Simulation summary

1. Si(100)-(2×1) with one OH and one H coadsorbed on each dimer in a non-alternating arrangement along the row, Cl atom (bonded to Si; one of 2 alike) of intact adsorbed SiCl2, adsorbed at a surface density of 0.85 × 10¹⁴ per cm²: r²SCAN+rVV10 (remark: the surface is metastable, as it has a lower form; at best metastable, as a reacted form is lower) bond length Cl-Si 2.16 Å, height above the adsorbate-free surface's top heavy atom 0.5 Å
2. Pca2₁ Hf0.5Zr0.5O2 with 6.25% Li on cation sites, compensated by vacancies on 4.69% of O sites, cell and ions relaxed to zero stress, single Hf15Zr15Li2O61 SQS cell: GGA-PBEsol (remark: not checked against measurements; the polar phase is strongly distorted) Hill bulk modulus 185 GPa, Hill shear modulus 80 GPa
3. breaking of the In-N bond in a cluster model of InN, In(NH2)2(NH3)-NHIn(NH2)2(NH3), on reaction with OH⁻ in the aqueous phase, 1 M etchant, +3 explicit H2O, hydrolytic cleavage: B3LYP-D4/C-PCM (remark: this method missed its lab check; the metal has fewer neighbors than in many solids, so may react far more easily than its film; the metal may hold too few waters; ωB97M-V's barriers on metals are below measured ones; forms with a further bridge, which can be much lower, were left out) Gibbs energy rise at 25 °C (between the two points that set ωB97M-V's barrier) 45.8 kJ/mol
4. V_O + 2 F near the a-Al2O3/a-InGaZnO4 interface, 6.6 Å deep in a-InGaZnO4, measured from interface 2: r²SCAN (remark: one site in one model; a lower structure may be missing; not checked against measurements) binding energy (positive if bound) relative to 2 separate atoms of interstitial F 6.3 Å into the amorphous InGaZnO4 (Fermi level at the VBM of amorphous InGaZnO4) 1.86 eV
5. Al hopping along the coincidence-site interface of Cu(111) with Si-terminated cubic 3C-SiC(111), domain-matched at 13:9 surface unit cells, 13.9° twist, SiC carrying strains of -1.4% and -1.4%: r²SCAN (remark: this method missed its lab check; an idealized interface) segregation energy from its most stable site in bulk Cu (negative if bound) 0.03 eV
6. aqueous equilibrium [Sc(H2O)7]³⁺ + Cl⁻ ⇌ [ScCl(H2O)5]²⁺ + 2 H2O: PBE0-D3(BJ)/SMD//B3LYP-D4 with no outer waters (remark: the same calculation in ωB97M-V/SMD missed its lab check; the method's mean absolute error on like measurements is 10.0 log units) log10 of the binding constant at 25 °C 11.4
7. clean W(110) surface, P atom (bonded to 4 W of the surface) of reacted PCl3 (split into P (on W) and 3 × Cl (on W)), adsorbed at a surface density of 0.88 × 10¹⁴ per cm²: PBEsol ΔSCF on r²SCAN+rVV10 geometries (remark: not checked against measurements; other products may be lower) core-level P 2p3/2 binding-energy shift (relative to P bonded to 3 Cl in gaseous PCl3, after adding the adsorbate-free surface's work function) -6.43 eV
8. amorphous oxide with a metal composition of In:Ga:Zn = 1:3:6, Zn atom (bonded to 4 O; 3.57 Å from the defect) at an O vacancy with one H 2.5 Å away (charge -1; as H on metal; the missing O was bonded to 1 Ga and 2 Zn; the metals nearest to the vacant site are Zn at 1.3 Å, Ga at 1.7 Å, Ga at 2.8 Å, Zn at 2.9 Å and Zn at 3.4 Å): HSE06 on r²SCAN geometries (remark: such values missed their lab check; a learned potential made the glass; metals trap two of the electrons, and in HSE06 such forms are almost never as stable as charge +1) quadrupole coupling C_Q of ⁶⁷Zn -14.0 MHz
9. wurtzite ZnO with Na on 16.7% of the cation sites and B on 16.7% of the cation sites, stress-free, one quasi-random Zn32Na8B8O48 cell: LDA (remark: the same calculation in HSE06 missed its lab check) theoretical band gap (counting any defect levels) 0.9 eV
10. Al(CH3)3Cl(a) → Al(CH3)3(a) + Cl(a) on the Al-terminated (100) face of NiAl: harmonic transition-state theory on optB88-vdW//rev-vdW-DF2 (remark: the same calculation in rev-vdW-DF2 missed its lab check on barriers; a bond is so stretched that an adsorbate may be little more than its pieces) log10 of the forward rate constant in s⁻¹ (200 °C) 12.3, log10 of the forward rate constant in s⁻¹ (300 °C) 12.3, log10 of the forward rate constant in s⁻¹ (400 °C) 12.3
11. (010) surface of YF3 with one extra YF3 unit, reaction Y* + 3 F* + Hacac(g) → YF2(acac)(g) + HF(g) at the added Y atom (originally bonded to 6 F), 1.66 nm² supercell: ωB97M-V//r²SCAN+rVV10 (remark: r2SCAN+rVV10 missed its lab check on which materials etch) overall reaction energy per atom removed 2.53 eV
12. bare Ir(111) surface, ordered monolayer of the carboxylic acid C13H10O2 (R-COOH → RCOO* + ½ H2, R = biphenyl-4-yl), 3.93 × 10¹⁴ molecules/cm², 2 per cell: optB88-vdW on rev-vdW-DF2 geometries (remark: not checked against measurements; noisy by about 0.05 eV) work function of the uncoated surface 5.78 eV
13. gaseous SeF6, name: selenium hexafluoride: binary-encounter-Bethe (BEB) theory on G0W0 levels//ωB97X-D3(BJ) (remark: not checked against measurements) total electron-impact ionization cross section at 20 eV 0.757 Å², total electron-impact ionization cross section at 30 eV 3.58 Å², total electron-impact ionization cross section at 50 eV 6.99 Å², total electron-impact ionization cross section at 70 eV 8.58 Å², total electron-impact ionization cross section at 100 eV 9.42 Å², total electron-impact ionization cross section at 200 eV 8.88 Å²
14. wurtzite GaN, Na substituting for Ga, charge -2, C3v symmetry, local vibrational mode: the 4th highest of 7, mostly of atoms other than the defect's Na, 2-fold degenerate: r²SCAN (remark: may lie within the host's longitudinal optical band) share of the mode's kinetic energy (on an N 2.19 Å from the defect's Na, the highest in share of 3 such) 0.20, share of the mode's kinetic energy (on an N 2.19 Å from the defect's Na, the 2nd highest in share of 3 such) 0.20, share of the mode's kinetic energy (on an N 2.20 Å from the defect's Na) 0.20, share of the mode's kinetic energy (on an N 2.19 Å from the defect's Na, the 3rd highest in share of 3 such) 0.14
15. anatase TiO2 supercell of 16 formula units with 1 Zn and 1 W substituting for Ti, fully optimized lattice, most stable atomic arrangement found: GGA-PBEsol (remark: the same calculation in r2SCAN+rVV10 missed its lab check; these methods wrongly put other TiO2 phases below rutile) energy relative to the rutile phase -26.1 meV per formula unit
16. unpassivated (10-10) face of wurtzite ZnO, ordered monolayer of the thiol C11H22S (R-SH → RS* + H*, R = undec-10-enyl, H* on a surface anion): rev-vdW-DF2 (remark: this kind of calculation missed its lab check) packing density with the lowest energy per molecule (out of 2.98, 3.98 and 4.47) 2.98 molecules/nm²
17. amorphous oxide with a metal composition of In:Ga:Zn = 3:2:1, O atom (neighbours Ga at 2.02 Å (which has 4 O), In at 2.17 Å (6 O), In at 2.23 Å (6 O), In at 2.23 Å (5 O); 2.44 Å from the defect) at an O vacancy holding one H (charge +1; as H on metal; the missing O was bonded to 2 In and 1 Ga; nearest metals Ga at 1.8 Å, In at 2.2 Å, In at 2.3 Å, In at 3.6 Å and Ga at 3.7 Å): LAK ΔSCF on r²SCAN geometries (remark: not checked against measurements; a learned potential made the glass; without the cell's charged background, about 0.2 eV higher per unit of positive charge) core-level O 1s binding-energy shift (relative to its element's mean in the defect-free film) -0.40 eV
18. zinc-blende InP (F-43m), S substituting for P adjacent to an interstitial H atom, ground-state structure at each charge state q: r²SCAN lowest principal value of the elastic dipole (positive if it expands the crystal) (charge 0) 2.1 eV, middle principal value of the elastic dipole (positive if it expands the crystal) (charge 0) 2.1 eV, highest principal value of the elastic dipole (positive if it expands the crystal) (charge 0) 3.0 eV
19. homogeneous gas-phase protolytic reaction between Mo(NH2)Cl3 and NH3 producing Mo(NH2)2Cl2 and HCl: ωB97X-D3(BJ) Mo-Cl distance (reacting bond in the first reactant) 2.25 Å, Mo-Cl Mayer bond order (reacting bond in the first reactant) 1.11, Hirshfeld charge on the Mo in the first reactant 0.65 e, H-N distance (reacting bond in the second reactant) 1.01 Å, H-N Mayer bond order (reacting bond in the second reactant) 1.00
20. gaseous B(NMe3), name: (trimethylamine)boron: binary-encounter-Bethe (BEB) theory on G0W0 levels//ωB97X-D3(BJ) (remark: not checked against measurements) electron-impact ionization rate coefficient (Maxwellian electrons, kT = 2 eV) 2.3e-15 m³/s, electron-impact ionization rate coefficient (Maxwellian electrons, kT = 3 eV) 9e-15 m³/s, electron-impact ionization rate coefficient (Maxwellian electrons, kT = 5 eV) 3.3e-14 m³/s, electron-impact ionization rate coefficient (Maxwellian electrons, kT = 10 eV) 1.2e-13 m³/s
21. gas-phase ligand exchange PtH2(MeCp)(CH3) + BH3 → PtH3(MeCp) + BH2CH3: ωB97X-D3(BJ) Pt-C distance (reacting bond in the first reactant) 2.06 Å, Pt-C Mayer bond order (reacting bond in the first reactant) 0.91, Hirshfeld charge on the Pt in the first reactant 0.34 e, B-H distance (reacting bond in the second reactant) 1.20 Å, B-H Mayer bond order (reacting bond in the second reactant) 0.98, Hirshfeld charge on the B in the second reactant 0.18 e
22. substitutional Ru_Ti at the coincidence-site interface of C54-structure TiSi2(001) with 3C-SiC(111) terminated by Si, substitutional on Ti, 0.8 Å off the interface plane, area per solute 0.59 nm², surface cells matched 3:7, θ = 10.7°, ε(SiC) = 1.6% and 1%, a < b < c convention: r²SCAN (remark: not checked against measurements; an idealized interface, with no sites tried inside the SiC) segregation energy from a substitutional site in bulk TiSi2 (negative if bound) 0.28 eV
23. Si-Si bond cleavage in Si(SiH3)F2-SiH3 (a cluster model of silicon) by F⁻ in aqueous solution, associative pathway, 4 additional explicit waters, etchant concentration 1 mol/L: ωB97M-V/C-PCM//B3LYP-D4 (remark: this method missed its lab check; no saddle was found, so a constrained structure stands in for it) Gibbs energy of the first transition state relative to the separated reactants (Si-F forms, 25 °C) 29.0 kJ/mol, Gibbs energy of the second transition state relative to the separated reactants (Si-Si breaks, 25 °C) 36.8 kJ/mol
24. amorphous oxide with a metal composition of In:Ga:Zn = 2:1:1, O atom (bonded to 1 In, 1 Ga and 1 Zn at 1.92 to 2.14 Å), no defects, quench #8: LAK on r²SCAN geometries (remark: such values missed their lab check; a learned potential made the glass) quadrupole coupling C_Q of ¹⁷O 5.21 MHz